First-principles data

| Crystal | Symmetry | Functional | Enthalpy of formation [eV atom⁻¹] |
|---|---|---|---|
| monoclinic As3Te2S2 | C2/m | PET-MAD-S 1.6 (machine-learned potential) | 0.09 |
| tetragonal Au5Ag4 | I4/mmm | r2SCAN | -0.06 |
| Ba4CuAuSb2 | P4/mmm | HSE06 | -0.87 |
| triclinic ScNb2O6 | P-1 | PBEsol | -2.98 |
| monoclinic VCrB2 | Cm | r2SCAN | -0.65 |
| orthorhombic La4RhAg3 | Pmm2 | BEEF-vdW | -0.39 |
| hexagonal AuS | P6_3/mmc | RPA@r2SCAN | 0.33 |
| orthorhombic Ba2BiTaO6 | Amm2 | MACE-MPA-0+D3(BJ) (machine-learned potential) | -2.68 |